DFT results

SevenNet-0 (machine-learned potential) run on fcc elemental iron, substitutional Sb dopant, 1 in 27 finished: ΔE_sub = 1.1 eV
PBEsol run on orthorhombic Y2Pt3CuGe4 [C222], Ir at the Pt position (4-fold site), 1 in 9 finished: ΔE_sub = 0.6 eV
r2SCAN+rVV10+SOC run on tetragonal Cu2ZnAlSe4 [I-42m], Ga at the Al position, 1 in 4 finished: ΔE_sub = 0.7 eV
rSCAN run on monoclinic Al3B2As5 [Cm], Ge at the As position (next to 2 Al and 2 B), 1 in 25 (remark: doubtful: it includes the strain energy of another functional's geometry) finished: ΔE_sub = 1.4 eV